## hydroxylated (101) face of α-cristobalite SiO2 with 4.9 OH nm⁻² present as single silanols, band of the antisymmetric C-H stretch of CH2 bonded to C and N (2 modes per cell) at the reacting site after the step O-SiMe3* + SiH2(NEt2)2 → O-SiH2(NEt2)* + SiMe3(NEt2) (earlier: SiMe3(NMe2) binds at O-H and loses NMe2 as HNMe2), 1.6 nm² cell
PBEsol results
remark: such values missed their lab check in r2SCAN+rVV10; the product may have lower forms
harmonic vibrational frequency (intensity-weighted average): 2979 cm⁻¹

## the reaction Ru(C2H5)Cp(CO)2* → Ru(C2H5)(CO)2* + (Cp)* on Ru(10-15) precovered with 8.9 NH per nm², 1.69 nm² cell
rev-vdW-DF2 results
remark: this method missed its lab check on clean surfaces' barriers; the barrier may be too high, as the path starts above the reactants' lowest state; only an estimate, as no saddle converged; it binds differently on the clean surface; the clean surface's value is doubtful
ΔΔE_TS (covered − clean, each vs. gas phase): 3.83 eV

## otherwise H-terminated Si(110), reaction SiH3Cl(g) → SiH2Cl* + H* (dissociative adsorption) at two top atoms that face each other across a trough (bare Si and bare Si), 1.25 nm² cell
RPBE//r²SCAN+rVV10 results
remark: not checked against measurements
E_ads of the unreacted molecule (negative = bound): 0.13 eV
reaction energy from separated reactants to product: -1.82 eV

## CH3CH2I* dissociation to CH3CHI* + H* on I/Rh(111) with 5.0 I atoms/nm², 1.01 nm² cell
harmonic transition-state theory on RPBE//rev-vdW-DF2 results
remark: the reactant is unbound in this method, so this means little
base-10 logarithm of the forward reaction rate constant in s⁻¹ at 200 °C: -2.4
base-10 logarithm of the forward reaction rate constant in s⁻¹ at 300 °C: 0.2
base-10 logarithm of the forward reaction rate constant in s⁻¹ at 400 °C: 2.0

## diamond-cubic germanium [Fd-3m], Al-S pair (AlGe–SGe), at the measured lattice, charge 0, spin 1/2, about C3v symmetry, nucleus: S with 1 Al at 2.41 Å and 3 Ge at 2.51 to 2.52 Å, part of the defect, 2.51 Å from the atom with the most spin
r²SCAN on HSE06 geometries results
remark: the cell is far too small for this state; sensitive to the k-mesh
C_Q(³³S): 8.76 MHz
N↑ − N↓ in the atom's Voronoi cell: 0.056 electrons

## (-111)-oriented monoclinic ZrO2 with a bare surface, band of the antisymmetric Zr-O stretch of O bonded to Hf and three Zr (mixed with the Zr-O stretch of O bonded to Hf and two Zr; one mode per cell) at the reacting site after the step HfCl3* → HfCl2* + Cl* (earlier: HfCl4 dissociates at its bond to Cl), 1.3 nm² cell
PBEsol results
remark: the product may have lower forms
average length of the stretching bonds: 2.348 Å

## ordered Hf0.5Zr0.5O2 [Pc], La-Y pair (LaHf–YZr), polar orthorhombic phase, Hf and Zr in alternate (001) planes, charge -1, spin 1/2, about C1 symmetry, nucleus: Hf with 7 O at 2.02 to 2.22 Å, 2.2 Å from the atom with the most spin
r²SCAN on HSE06 geometries results
remark: this charge is never the stable one; the defect's images may have set the spin's place; the isotropic part lacks core polarization
¹⁷⁷Hf Fermi contact hyperfine interaction: -21.7 MHz
¹⁷⁷Hf anisotropic hyperfine parameter b (A∥ = a + 2b): -0.65 MHz

## interfacial diffusion of Sn along the Ti-terminated Ir(111)–TiN(111) coincidence boundary, matched at 16:13 surface cells, rotated by 13.9°, TiN strained by 0.8% and 0.8%
RPBE results
remark: the same calculation in r2SCAN missed its lab check; an idealized interface; metastable, as the host can rebuild around the defect
vacancy-mediated migration barrier of substitutional Sn on Ir sites along [-101], as an Sn–vacancy pair: 2.41 eV
vacancy-mediated migration barrier of substitutional Sn on Ir sites along [1-21], as an Sn–vacancy pair: 2.41 eV

## H3PO4-mediated Ga–O bond scission in the Ga2O3 model cluster Ga(OH)2(H2O)-OGa(OH)2(H2O) in water, 3 further explicit waters, etchant at 1 mol/L, a path on which the metal first binds the new group
ωB97M-V/C-PCM//B3LYP-D4 results
remark: this method missed its lab check; the change with temperature is unreliable; the metal has fewer neighbors than in many solids, so may react far more easily than its film; the metal may hold too few waters; ωB97M-V's barriers on metals are below measured ones; forms with a further bridge, which can be much lower, were left out
log₁₀(k_TST/s⁻¹) per bond (80 °C, [etchant] = 1 M): 7.6
log₁₀(k_TST/s⁻¹) per bond (160 °C, [etchant] = 1 M): 8.6

## SiH3N(CH3)2 on CoSi2(111) with Si termination and an Co precoverage of 5.4 per nm², 1.12 nm² cell
r²SCAN+rVV10//rev-vdW-DF2 results
remark: the same calculation in rev-vdW-DF2 missed its lab check on clean surfaces; may include the slab's own magnetism; an adsorbed state may be short-lived; it may split as it lands; it binds differently on the clean surface
ΔΔE_ads vs. clean surface (positive = weaker binding): -1.93 eV

## clean (-111)-oriented monoclinic HfO2 surface, F atom (bonded to C; one of 3 alike) of intact adsorbed CF3COOH, coverage 0.76 per nm²
PBEsol ΔSCF on r²SCAN+rVV10 geometries results
remark: not checked against measurements; at best metastable, as a reacted form is lower; a bond of the surface opens
ΔBE(F 1s) vs. F bonded to C in CF3COOH(g): -1.68 eV

## amorphous In-Ga-Zn oxide (In:Ga:Zn = 1:1:2), Ga atom (bonded to 4 O; 3.47 Å from the defect) at an O vacancy holding two H (charge +2; as one H on metal and a hydroxyl; the missing O was bonded to 1 Ga and 2 Zn; nearest metals Ga at 1.9 Å, Zn at 2.0 Å, Zn at 2.5 Å, Ga at 3.3 Å and Zn at 3.4 Å)
HSE06 on r²SCAN geometries results
remark: such values missed their lab check; a learned potential made the glass
⁷¹Ga quadrupole coupling constant (C_Q): -15.3 MHz

## AlH2(N(CH3)2) adsorbed on Al/Cu-terminated θ-CuAl2(101)
r²SCAN+rVV10//rev-vdW-DF2 results
remark: the same calculation in rev-vdW-DF2 missed its lab check on binding energies
harmonic ΔG_ads at 200 °C, 10 Pa: -1.01 eV
harmonic ΔG_ads at 300 °C, 10 Pa: -0.74 eV
harmonic ΔG_ads at 400 °C, 10 Pa: -0.46 eV

## alpha-beryllia, Au interstitial (Au_{i}), in the lowest form on its migration path
PBEsol results
remark: a rival form or path lies close; not checked against measurements
minimum principal component of the elastic dipole tensor, charge state +1, Fermi level at the valence band maximum (positive for expansion): 26.7 eV
intermediate principal double-force moment of the defect (elastic dipole, positive = expansive), charge +1, Fermi level at the top of the valence band: 35.0 eV
maximum eigenvalue of the elastic dipole tensor P_ij for q = +1 and E_F = E_VBM (positive = expansive): 40.6 eV

## an O vacancy with added 2 H near the interface of monoclinic HfO2(001) on amorphous SiO2, 5.9 Å into the monoclinic HfO2 from interface 1
HSE06 results
remark: one site in one model; a metastable level; the passivant doesn't stay bonded at the defect; its depth differs with its charge; this method missed its lab check
(+3/+2) charge transition level above the VBM of monoclinic HfO2: 0.02 eV

## adsorbate-free Mo(110), band of the symmetric W-F stretch of F bonded to Mo and W (one mode per cell) at the reacting site before the step WF4* → WF3* + F* (earlier: WF6 dissociates at its bond to F, then the fragment gives F to the face), 1.1 nm² cell
rev-vdW-DF2 results
remark: not checked against measurements
infrared intensity per cell for polarization perpendicular to the surface: 13 km/mol

## hexagonal molybdenum monocarbide [P-6m2], vacancy-assisted Ag migration, on C's site, paired with a vacancy of C
RPBE on r²SCAN geometries results
remark: not checked against measurements; an upper bound; activation energies built on it missed their lab check
barrier to migration parallel to the (001) plane: 2.64 eV
upper bound on the barrier to 3D long-range migration, E_m: 4.11 eV
E_saddle,max (solute hops) − E_min (solute–vacancy pair): 1.46 eV

## reaction MoH* + H* → Mo* + H2* on Mo/Si-terminated tetragonal MoSi2(110)
optB88-vdW//rev-vdW-DF2 results
remark: the same calculation in rev-vdW-DF2 missed its lab check
reaction barrier referenced to the separately adsorbed reactants: 0.43 eV

## Si dangling bond (backed by two Si and one O) with added S near the interface of SiO2 on Si0.75Ge0.25(001) strained to Si, 0.8 Å into the Si0.75Ge0.25 from interface 2
TASK results
remark: one site in one model; a metastable level in HSE06; a lower structure may be missing; the passivant also bonds to other atoms; the same calculation in HSE06 missed its lab check
+1/0 CTL relative to the Si0.75Ge0.25 VBM: 0.31 eV
0/-1 CTL relative to the Si0.75Ge0.25 VBM: 0.18 eV

## a free-standing (111) film of 6 cation layers cut from polar orthorhombic (Pca21) Hf0.5Zr0.5O2, polar axis c, Hf and Zr in alternate planes, 1×2 cell, with 2 × (OH⁻ added on the positive face and H⁺ added on the negative face), doped with 2 La for Hf and 1 O vacancy per 91 Å² cell, dopants in the outermost cation layer at the polarization's positive face
PBEsol on r²SCAN+rVV10 geometries results
remark: not checked against measurements; includes a lasting rearrangement of the host; sensitive to the arrangement of H
dopant-induced shift in the vacuum-level step ΔE_vac (P+ surface minus P− surface): -0.43 eV

## α-aluminium oxide [R-3c], Os atom occupying an Al lattice site (OsAl), charge 0, spin 1/2, about C3 symmetry, nucleus: O with 3 Al at 1.84 to 2.03 Å and 1 Os at 2.04 Å, 2.04 Å from the atom with the most spin, mean of 3 alike
HSE06 results
¹⁷O A-tensor eigenvalue of smallest magnitude: 2.04 MHz
¹⁷O principal hyperfine coupling constant (middle by magnitude): 3.11 MHz
¹⁷O HFC principal value A_ii (greatest in magnitude): -11.1 MHz
core-polarisation term of the isotropic ¹⁷O HFCC: 2.41 MHz

## pristine Pt(111) surface, reaction CoCp(CO)2 → Co(C5H5)(CO)* + CO* (dissociative adsorption), 1.07 nm² cell
r²SCAN+rVV10 results
remark: a structure isn't fully relaxed
d(Co–C) at the TS (bond cleaved): 2.58 Å
ν_i(TS), lower bound: 130 cm⁻¹

## cubic indium sesquioxide, Ga-Zn pair (GaIn–ZnIn), charge 0, spin 1/2, on the In site with 6 O at a mean 2.18 Å and the In site with 6 O at a mean 2.19 Å, about C1 symmetry, nucleus: In with 6 O at 2.13 to 2.27 Å, 4.83 Å from the atom with the most spin
HSE06 results
remark: a lower, rearranged state exists; the isotropic part lacks core polarization
A_iso(¹¹⁵In): -27.4 MHz
anisotropic ¹¹⁵In hyperfine interaction constant b (A∥ = a + 2b): 1.15 MHz

## non-crystalline In-Zn oxide of metal composition In:Zn = 2:1, O atom (bonded to 3 In and 1 Zn; 2.83 Å from the defect) at interstitial H (charge -1; as H on metal; nearest metals Zn at 1.6 Å, Zn at 2.4 Å, In at 2.7 Å, In at 3.3 Å and In at 3.4 Å)
r2SCAN results
remark: not checked against measurements; a learned potential made the glass; usually not the lowest form at this charge; without the cell's charged background, about 0.2 eV higher per unit of positive charge; with the core hole its sign may differ
initial-state O 1s core-level shift (CLS) from the mean O binding energy in the defect-free film: -0.57 eV
initial-state contribution to the O 1s binding energy shift, referenced to the same atom with no defect present: -0.18 eV

## Cl loss from NiCl2* to give NiCl* and Cl* on the Si-terminated (111) facet of NiSi2 already carrying 15.6 Si adatoms per nm², 1.15 nm² cell
harmonic transition-state theory on RPBE//rev-vdW-DF2 results
remark: an adsorbed state may be short-lived; it may split as it lands
base-10 logarithm of the forward reaction rate constant in s⁻¹ at 200 °C: 12.2
base-10 logarithm of the forward reaction rate constant in s⁻¹ at 300 °C: 12.2
base-10 logarithm of the forward reaction rate constant in s⁻¹ at 400 °C: 12.2

## Hf0.5Zr0.5O2, o-phase, Pbca, antipolar, clamped to the polar phase's (101) plane at +2% biaxial strain, in its own lowest orientation, one quasi-random Hf16Zr16O64 cell
HSE06 on r²SCAN+rVV10 geometries results
remark: not checked against measurements
film energy relative to the polar orthorhombic phase (Pca2_1) film: -1.1 meV per formula unit

## clean Al-adatom-reconstructed AlN(0001)-2×2, reaction NH2N(CH3)2(g) → NH2* + N(CH3)2* (dissociative adsorption; NH2 goes to the Al rest atom and N(CH3)2 to the Al adatom) at an adatom and the nearest rest atom (bare Al and bare Al), 1.00 nm² cell
RPBE//r²SCAN+rVV10 results
remark: r2SCAN+rVV10 missed its lab check on barriers
transition-state energy above the adsorbed reactants: 0.40 eV
E(TS) − E(separated reactants): -0.31 eV
backward energy barrier: 3.50 eV

## rutile titania [P4_2/mnm], Mn atom occupying a Ti lattice site (MnTi), charge -2, spin 5/2, about D2h symmetry, nucleus: Mn with 6 O at 2.07 to 2.11 Å, part of the defect and with the most spin
DD-PBE0 on HSE06 geometries results
remark: not checked against measurements
e²Qq/h (⁵⁵Mn): 15.5 MHz

## gaseous Mo(NCMe), name: (acetonitrile)molybdenum
binary-encounter-Bethe (BEB) theory on G0W0 levels//ωB97X-D3(BJ) results
remark: not checked against measurements
electron-impact TICS at 50 eV: 14.3 Å²
electron-impact TICS at 70 eV: 14.7 Å²
electron-impact TICS at 100 eV: 14.1 Å²
electron-impact TICS at 200 eV: 11.0 Å²
electron-impact TICS at 500 eV: 6.41 Å²
electron-impact TICS at 1000 eV: 3.87 Å²

## fluorinated beta-Ga2O3(010), 11.6 F/nm², ligand transfer F* + Hhfac → hfac* + HF, which hands hfac to a top Ga atom (originally bonded to 3 F and 2 O), 1.37 nm² cell
rev-vdW-DF2//r²SCAN+rVV10 results
remark: r2SCAN+rVV10 missed its lab check on barriers; a lower path may exist; a more strongly bound state lies off this path; the surface is metastable, as it has a lower form
overall activation barrier including product desorption (maximum energy increase from any state to a subsequent one): 0.84 eV

## non-crystalline Ga-Zn oxide of metal composition Ga:Zn = 1:2, O atom (neighbours Ga at 1.89 Å (which has 4 O), Zn at 2.00 Å (4 O), Zn at 2.04 Å (3 O), Zn at 2.11 Å (5 O); 2.8 Å from the defect) at an O vacancy (charge +2; the missing O was bonded to 1 Ga and 3 Zn; nearest metals Zn at 2.1 Å, Zn at 2.3 Å, Zn at 2.5 Å, Ga at 3.1 Å and Zn at 3.3 Å), 1 eV broadening, energy scale calibrated to ZnO's measured peak
LAK with a full core hole on r²SCAN geometries results
remark: such values missed their lab check; a learned potential made the glass; includes a lasting rearrangement of the glass
X-ray absorption onset E_onset at the O K edge (0.25 Mb criterion): 531.86 eV
absorption-weighted mean photon energy ⟨E⟩ at the O K edge from 528 to 548 eV: 538.48 eV
position of the 1st of 3 absorption peaks at the O K edge: 533.5 eV
energy of the 2nd of 3 peaks in the O K-edge XANES: 535.8 eV
position of the 3rd of 3 oxygen K-edge X-ray absorption peaks: 542.1 eV

## cubic zirconium mononitride [Fm-3m], Cr atom occupying a Zr lattice site (CrZr)
PBEsol on r²SCAN geometries results
remark: not checked against measurements
solution energy of Cr relative to bulk Cr and bulk Zr: 3.63 eV